Computed values

Compound  Case  Theory  Remark  Result
near-interface N_O in SiO2/4H-SiC (polar faces)  in a-SiO2 0.9 Å from interface 1, the Si-face 4H-SiC(0001)/a-SiO2 interface, site bound to 2 Si  HSE06  one site in one model; its rebonding leaves an atom further out short of a bond  net spin magnetic moment in charge state +2 1 μB; shortest bond distance from the N atom, to a neighbouring C, charge state +2 1.429 Å; IAO charge of the N atom, charge state +2 -0.56 e; largest Hirshfeld atomic magnetic moment, on N, in charge state +2 0.42 μB
O_i near the SiO2/Si(001) interface in model 3  6.7 Å into the Si from interface 2, bonded to 2 Si at charge 0  HSE06  one site in one model  net spin magnetic moment in charge state 0 0.00 μB; shortest bond distance from the O atom, to a neighbouring Si, charge state 0 1.607 Å; IAO charge of the O atom, charge state 0 -0.92 e